Computed values

The reaction Hf(NMe2)4 → Hf(NMe2)3* + NMe2* (Hf(NMe2)4 = tetrakis(dimethylamido)hafnium) on bare Ir(111) surface (1.02 nm² cell, gas at 10 Pa) was studied in transition-state theory on r2SCAN+rVV10 (remark: this method missed its lab check on sticking probabilities; crowded by its periodic images; the product can fall back, so it assumes a further step that takes 1 s; the saddle may be that of another motion; with estimated vibrations), where its log₁₀ of the net reaction rate per surface site (s⁻¹) at 150 °C, side reactions ignored equals -3.0, its log₁₀ of the net reaction rate per surface site (s⁻¹) at 250 °C, side reactions ignored equals -2.6, its log₁₀ of the net reaction rate per surface site (s⁻¹) at 350 °C, side reactions ignored equals -2.2 and its log₁₀ of the net reaction rate per surface site (s⁻¹) at 450 °C, side reactions ignored equals -2.0. The reaction O-H* + Ru(EtCp)2 → O-Ru(EtCp)* + EtCpH (Ru(EtCp)2 = bis(ethylcyclopentadienyl)ruthenium) at a full inhibitor layer of 1,3-diisopropylimidazol-2-ylidene (bound by IiPr + H* → C9H17N2*; 0.7 per nm²) on amorphous SiO2 with 4.1 OH per nm² (1.45 nm² cell, gas at 10 Pa) was studied in transition-state theory on rev-vdW-DF2//r2SCAN+rVV10 (remark: not checked against measurements; one patch of a glass that a learned potential made; the product can fall back, so it assumes a further step that takes 1 s; the slab has a lower form; with estimated vibrations), where its log₁₀ of the net reaction rate per surface site (s⁻¹) at 250 °C, side reactions ignored equals -14.2 and its log₁₀ of the net reaction rate per surface site (s⁻¹) at 350 °C, side reactions ignored equals -11.2. Within transition-state theory on HSE06-D3(BJ)//r2SCAN+rVV10, the reaction O-H* + Hf(MeCp)2Me2 → O-Hf(MeCp)2Me* + CH4 (Hf(MeCp)2Me2 = dimethylbis(methylcyclopentadienyl)hafnium) on model native oxide of Mo: a-MoO₃, 4.1 OH nm⁻² (1.46 nm² cell, gas at 10 Pa) (remark: r2SCAN+rVV10 missed its lab check on sticking probabilities; from a constrained structure, not a true saddle; one patch of a glass that a learned potential made; with estimated vibrations) is found to have a log₁₀ of the net reaction rate per surface site (s⁻¹) at 150 °C, side reactions ignored of 0.2, a log₁₀ of the net reaction rate per surface site (s⁻¹) at 250 °C, side reactions ignored of -0.2, a log₁₀ of the net reaction rate per surface site (s⁻¹) at 350 °C, side reactions ignored of -0.4 and a log₁₀ of the net reaction rate per surface site (s⁻¹) at 450 °C, side reactions ignored of -0.6. The reaction Hf(NEtMe)4 → Hf(NEtMe)3* + NEtMe* (Hf(NEtMe)4 = tetrakis(ethylmethylamido)hafnium) on Mo(110), with half a layer of O in threefold hollows (2×1) (1.12 nm² cell, gas at 10 Pa) was studied in transition-state theory on rev-vdW-DF2//r2SCAN+rVV10 (remark: this method missed its lab check on sticking probabilities; a lower path may exist; crowded by its periodic images; the product can fall back, so it assumes a further step that takes 1 s), where its log₁₀ of the net reaction rate per surface site (s⁻¹) at 150 °C, side reactions ignored equals -1.0, its log₁₀ of the net reaction rate per surface site (s⁻¹) at 250 °C, side reactions ignored equals -1.0, its log₁₀ of the net reaction rate per surface site (s⁻¹) at 350 °C, side reactions ignored equals -3.3 and its log₁₀ of the net reaction rate per surface site (s⁻¹) at 450 °C, side reactions ignored equals -5.7.